First-principles data

When the etch step *Ga + *NH2 + HF(g) → *Ga-F + NH3(g) (HF turning NH2 into NH3; once the site has reacted with 1 HF) on GaN(10-10), with one OH on each top Ga and one H on each top N (0.99 nm² cell) is calculated with r²SCAN+rVV10 (remark: the saddle covers only a later part of the step; charges from the smooth valence density), the atoms-in-molecules charge on the reacting nitrogen atom in the transition structure is -1.43 e, the atoms-in-molecules charge on the reacting fluorine atom in the transition structure is -0.81 e and the atoms-in-molecules charge on the reacting hydrogen atom in the transition structure is 0.76 e.
When an O atom (bonded to 2 In and 1 Zn; to 3 In and 1 Zn without the defect; 2.82 Å from the defect) at an O vacancy holding one H (charge +1; as H on metal; the missing O was bonded to 3 In and 1 Zn; nearest metals Zn at 1.8 Å, In at 2.1 Å, In at 2.5 Å, In at 2.6 Å and Zn at 3.6 Å) in a-In–Ga–Zn–O with cation ratio In:Ga:Zn = 3:1:2 is calculated with HSE06 on r²SCAN geometries (remark: such values missed their lab check; a learned potential made the glass), the electric quadrupole coupling constant C_Q of the O-17 nucleus is 5.13 MHz.
When interstitial oxygen in amorphous gallium zinc oxide (Ga:Zn = 1:5) (Fermi level at the CBM, chemical potential set by ½O2, site forming a peroxide-type O–O dimer in the 0 charge state, with Zn neighbors at 1.99 and 2.02 Å from one atom and 2.05 and 2.12 Å from the other) is calculated with DFT (r2SCAN) (remark: a learned potential made the glass; not checked against measurements, and a related check on crystals missed; a single hole may be bound too weakly; one site in one model), the formation energy in charge state -1 is -0.75 eV.
We ran DFT (r2SCAN) on C_Si at the Σ11 (113)[1-10] symmetric tilt grain boundary in CaF2-type CoSi2 (substituted for Si where the boundary is most open, one solute atom per 0.94 nm² of grain boundary) (remark: not checked against measurements) and found that its energy of the segregated solute minus that of the solute on a substitutional site in bulk CoSi2 is 0.05 eV.
When the dissociative (e,2e) reaction of gas-phase MoO2Cl2(AsH3) leading to neutral MoO2Cl(AsH3) and the Cl⁺ ion is calculated with r²SCAN-D4//ωB97X-D3(BJ) (remark: not checked against measurements), the minimum energy thermochemically required for the reaction at 0 K is 16.64 eV.
When the He–Cu pair (neutral atoms, isolated) (lowest state found, referenced to the free atoms) is calculated with scalar-relativistic ωB97M-V (remark: not checked against measurements), the potential energy of interaction with the atoms 0.6 Å apart is 70.55 eV, the potential energy of interaction with the atoms 0.7 Å apart is 41.76 eV, the potential energy of interaction with the atoms 0.8 Å apart is 24.82 eV, the potential energy of interaction with the atoms 0.9 Å apart is 14.74 eV, the potential energy of interaction with the atoms 1 Å apart is 8.773 eV and the potential energy of interaction with the atoms 1.1 Å apart is 5.280 eV.
We ran rev-vdW-DF2 on CH2CNHCH2* → CH2CNHCH* + H* on Ru(0001) (remark: this method missed its lab check) and found that its activation energy from the adsorbed reactant is 0.49 eV.
When RuAl in Pm-3m (in shear on (112) along [11-1], other stresses relaxed) is calculated with DFT (r2SCAN) (remark: run without spin, though a magnetic state lies lower at the highest stress; past the first instability in r2SCAN), the Ru-Al bond length (most elongated bond of this type) under a shear strain of 21% is 2.853 Å, the Ru-Al bond length (most elongated bond of this type) under a shear strain of 24.5% is 2.927 Å, the Ru-Al bond length (most elongated bond of this type) under a shear strain of 26.5% is 2.970 Å, the Ru-Al bond length (most elongated bond of this type) under a shear strain of 28% is 3.006 Å and the Ru-Al bond length (most elongated bond of this type) under a shear strain of 31.5% is 3.091 Å.
When an ordered monolayer of the alkyne C14H26 (R-C≡CH → RCC* + ½ H2, R = dodecyl) on bare Co(0001) substrate (5.44 molecules/nm², 2 per cell) is calculated with BEEF-vdW on rev-vdW-DF2 geometries (remark: not checked against measurements; uncertain by about 0.2 μB), the FM slab spin moment difference, coated minus uncoated is -1.0 μB per molecule.
When Th at the coincidence interface of Ir(111) with β-Si3N4(0001) (one solute atom per 1.60 nm², matched at 25:3 surface cells, rotated by 30°, Si3N4 strained by 3.2% and 3.2%) is calculated with RPBE (remark: the same calculation in r2SCAN missed its lab check; an idealized interface, with no sites tried inside the Si3N4; includes a transfer of charge that parted faces wouldn't have), the change in Griffith work of interfacial separation per solute atom (Rice-Wang, negative if embrittling), solute on the Si3N4 fracture surface is 1.86 eV.
We ran LAK + Landauer transport on Σ5 (310)[001] symmetric tilt grain boundary of Cu3Au-type Al3Sc with substitutional Si on Sc sites (segregant areal density 1.89 nm^-2) (remark: the same calculation in r2SCAN missed its lab check on pure metals' clean boundaries; the solute changed the boundary's structure; may not be converged) and found that its solute-induced increase in specific grain boundary resistance is 0.090 fΩ m², its RA is 1.90 fΩ m², its mean electron reflection probability is 52.3 % and its Landauer–Büttiker conductance per unit area is 0.2752 ×10¹⁵ S/m².
When the aqueous cleavage of the Si-O bond of SiH(SiH3)2-OH (a cluster model of silicon) by F⁻ (3 additional explicit water molecules, 1 M etchant, associative mechanism) is calculated with PBE0-D3(BJ)/SMD//B3LYP-D4 (remark: this method missed its lab check), the free energy of the pre-reaction complex with respect to the isolated reactants at 25 °C is 18.2 kJ/mol, the Gibbs energy of activation Δ‡G for TS1 measured from the isolated reactants (formation of the Si-F bond, 25 °C) is 49.7 kJ/mol, the Gibbs free energy change for forming the intermediate adduct from the separated reactants at 25 °C is 38.8 kJ/mol, the relative Gibbs energy of TS2 at 25 °C (Si-O cleavage and 2 H transfers, separated reactants set to zero) is 84.2 kJ/mol and the Gibbs free energy change from the separated reactants to the product complex at 25 °C is 39.5 kJ/mol.
When an O atom (bonded to 1 In, 1 Ga and 1 Zn at 1.84 to 2.05 Å) in a-In–Ga–Zn–O with cation ratio In:Ga:Zn = 1:3:6 (quenched, defect-free, sample ID 2) is calculated with DFT (r2SCAN) (remark: such values missed their lab check; a learned potential made the glass), the electric quadrupole coupling constant C_Q of the O-17 nucleus is 5.47 MHz and the quadrupolar asymmetry is 0.44.
When the gas-phase dissociation Te(NHMe)2⁻ → Te(NHMe)⁻ + NHMe is calculated with ωB97M-V//ωB97X-D3(BJ) (remark: not checked against measurements), the ΔE_diss(0 K) is 0.65 eV.
When HF attack on a GeCl3-OGeH3 cluster representing GeO2 with Ge–O bond rupture in aqueous medium (3 additional explicit water molecules, 1 M etchant, associative mechanism) is calculated with LC-ωPBE-D3(BJ)/SMD//B3LYP-D4 (remark: this method missed its lab check), the free energy of the pre-reaction complex with respect to the isolated reactants at 25 °C is 32.9 kJ/mol, the ΔG‡(TS1) relative to separated reactants (Ge–F formation + 2 H transfers, 25 °C) is 43.6 kJ/mol, the Gibbs energy change from the separated reactants to the first intermediate (adduct) at 25 °C is 23.8 kJ/mol, the ΔG(TS2, Ge–O formation + H transfer) vs. separated reactants at 25 °C is 47.7 kJ/mol, the G(INT2, adduct) − G(separated reactants) at 25 °C is 12.9 kJ/mol and the ΔG(isolated reactants → TS3) at 25 °C with Ge-O bond breaking and H transfer in TS3 is 47.9 kJ/mol.
We ran rev-vdW-DF2 on MoI3 on Mo/N-terminated β-Mo2N(001) (remark: this method missed its lab check on binding energies; some starts fell apart, so it may be short-lived) and found that its harmonic Gibbs free energy of adsorption at 10 Pa and 200 °C is -4.26 eV, its harmonic Gibbs free energy of adsorption at 10 Pa and 300 °C is -3.97 eV and its harmonic Gibbs free energy of adsorption at 10 Pa and 400 °C is -3.69 eV.
We ran RPBE//rev-vdW-DF2 on the reaction Rh(C2H4)(Cp)* → Rh(Cp)* + C2H4* on Si-terminated MnP-type RhSi(011) (axes b < a < c) and found that its activation energy from the adsorbed reactant is 0.38 eV.
When an O atom (bonded to 1 In, 1 Ga and 2 Zn; 2.57 Å from the defect) at interstitial H (charge -1; as H on metal; nearest metals Ga at 1.5 Å, Zn at 2.7 Å, Ga at 2.8 Å, Ga at 3.0 Å and In at 3.0 Å) in amorphous InGaZnO4 with a low mass density of 5.24 g cm⁻³ is calculated with HSE06 on r²SCAN geometries (remark: such values missed their lab check; a learned potential made the glass; usually not the lowest form at this charge), the electric quadrupole coupling constant C_Q of the O-17 nucleus is -4.00 MHz.
When the gas-phase reaction e + FeH(CO)2 → CO⁺ + FeH(CO) + 2e is calculated with PBE0-D3(BJ)//ωB97X-D3(BJ) (remark: not checked against measurements; a ground state's spin is unsure), the minimum energy thermochemically required for the reaction at 0 K is 14.75 eV.
We ran rev-vdW-DF2 on gaseous In(C6H13O)3(C7H10N2) (C6H13O has SMILES CCC(C)([O-])CC, C7H10N2 has SMILES CN(C)c1ccncc1) (from the crystal with space group P21/c, 4 formula units per primitive cell) and found that its permanent dipole moment is 10.32 D, its average In–O bond length is 2.043 Å and its average In–N bond length is 2.274 Å.
When the complex formed by substitutional Zn and substitutional B in Si (ground-state configuration in each charge state) is calculated with hybrid DFT (HSE06) (remark: the pair may not be bound), the charge-state transition level (−/2−) referenced to the VBM is 0.82 eV, the d(ET − EV)/dp, -1/-2 level is -32 meV/GPa and the pressure dependence of the (-1/-2) level depth below EC, d(EC − ET)/dP is 15 meV/GPa.
When the gas-phase dissociative electron attachment e⁻ + CHClBr2 → CHBr2 + Cl⁻ is calculated with r²SCAN-D4//ωB97X-D3(BJ) (remark: not checked against measurements), the minimum energy thermochemically required for the reaction at 0 K is -0.55 eV.
We ran rev-vdW-DF2//r²SCAN+rVV10 on the removal of one surface atom as AlCl3(g) on OH-bearing a-Al2O3 + 3.6 HCl(ads)/nm² in a rearranged geometry (1.11 nm² slab cell) (remark: not checked against measurements; a rebuilt layer, which a real surface needn't reach; an upper bound; one patch of a glass that a learned potential made) and found that its energy cost of removal at the easiest site found, with any ligands abstracted from the surface is 3.05 eV.
We ran harmonic transition-state theory on RPBE//rev-vdW-DF2 on SiCl2N(CH3)2(ads) → N(CH3)2(ads) + SiCl2(ads) on mixed-terminated (Co/Si) CoSi(100) and found that its log10(k1/s⁻¹), forward step, T = 200 °C is 5.4, its log10(k1/s⁻¹), forward step, T = 300 °C is 6.9, its log10(k1/s⁻¹), forward step, T = 400 °C is 7.9 and its base-10 logarithm of the per-site reverse rate constant in s⁻¹ at 300 °C and unit coverages is 9.7.
When an N atom (bonded to 1 H at 1.00 Å and 3 Ga at 1.95 Å; bonded to the added H; 6.4 Å into the GaN from the interface at the N face (000-1) of GaN) at interstitial H (charge +1; 5.4 Å into the GaN from the interface at the N face (000-1) of GaN) in a stack of fully strained Al0.25Ga0.75N on (0001) GaN is calculated with HSE06 ΔSCF (remark: atoms' shifts narrowly missed their lab check; one small model of the interface; the alloy is an ordered stand-in), the defect-induced shift in the N 1s binding energy of the same atom is 1.27 eV.
When the N–O pair (neutral atoms, isolated) (lowest state found, referenced to the free atoms) is calculated with scalar-relativistic Hartree-Fock (remark: not checked against measurements), the potential energy of interaction with the atoms 0.05 Å apart is 11577.8 eV, the potential energy of interaction with the atoms 0.07 Å apart is 7412.4 eV, the potential energy of interaction with the atoms 0.1 Å apart is 4442.8 eV, the potential energy of interaction with the atoms 0.125 Å apart is 3126.3 eV, the potential energy of interaction with the atoms 0.15 Å apart is 2292.7 eV and the potential energy of interaction with the atoms 0.2 Å apart is 1346.7 eV.
When the reaction Al* + 3 F* + Zn(C2H5)2(g) → AlF2(C2H5)(g) + ZnF(C2H5)(g) at the added Al atom (originally bonded to 5 F) on α-AlF3(01-12) plus one AlF3 unit (1.92 nm² slab cell) is calculated with HSE06-D3(BJ)//r²SCAN+rVV10 (remark: r2SCAN+rVV10 missed its lab check on which materials etch), the energy of the overall reaction per atom removed is 3.71 eV.
When the Al-terminated θ-CuAl2(110) / one sheet of graphene / Al-terminated θ-CuAl2(110) junction (bottom→top, matched at 1:4:1 surface cells, ≤ 1.3% strain, relative twists 28° then 28° between adjacent close-packed rows, zigzag edge direction of the sheet) is calculated with r²SCAN+rVV10 (remark: an idealized interface), the net Q_Bader/A of the bottom CuAl2 is 0.3 e/nm², the net Bader charge per area of the graphene is -0.5 e/nm² and the net Bader charge per unit area of the upper CuAl2 is 0.3 e/nm².
When one CO2 molecule in a-SiO2 (1 OH per 6 Si, Si36O75H6 supercell) (passing through one cell's bottleneck ring (10 Si, 10 O), centered 1.91 Å from the nearest glass atom before insertion, nearest contact O···H = 2.18 Å) is calculated with transition-state theory on r²SCAN+rVV10 (remark: not checked against measurements; the glass is a bond-switching model; uncertain by an order of magnitude or more; a real film may be far more permeable), the log10 of that cell's dilute-gas permeability in mol/(m s Pa) at 200 °C is -26.1 and the log10 of that cell's dilute-gas permeability in mol/(m s Pa) at 400 °C is -23.0.
We ran hybrid DFT (HSE06) on LaPd2Ga2 in P4/nmm (after r2SCAN structural relaxation) (remark: a lower, magnetic state may exist) and found that its ballistic conductance per unit area across the (001) plane is 0.278 ×10¹⁵ S/m², its ballistic conductance per unit area across the (100) plane is 0.711 ×10¹⁵ S/m², its ballistic conductance per unit area across the (110) plane is 0.676 ×10¹⁵ S/m², its ballistic conductance per unit area across the (101) plane is 0.665 ×10¹⁵ S/m² and its ballistic conductance per unit area across the (111) plane is 0.651 ×10¹⁵ S/m².
We ran DFT (r2SCAN) on monoclinic (P21/c) HfO2 with Gd on 12.5% of the cation sites, Si on 6.25% of the cation sites and compensating vacancies on 3.12% of the O sites (stress-free, one quasi-random Hf26Gd4Si2O62 cell) and found that its one third of the trace of the static dielectric tensor at fixed strain is 17.1, its smallest eigenvalue of the static εr tensor at zero strain change is 14.7, its intermediate principal low-frequency dielectric constant at constant strain, ionic plus electronic is 17.3 and its maximum principal value of the clamped static dielectric tensor (constant strain) is 19.2.
When the reactant complex of the gas-phase ligand exchange Pt(acac)2 + Al(CH3)3 → Pt(acac)(CH3) + Al(acac)(CH3)2 (singlet; acac: acetylacetonate) is calculated with PBE0-D3(BJ)//ωB97X-D3(BJ) (remark: not checked against measurements), the relative enthalpy ΔH at 298 K (isolated reactants taken as zero) is -57.8 kJ/mol.